## Co8In [I4/mmm], (001) surface, 5.3 Å film
r2SCAN results
E_surf: 2.09 J m-2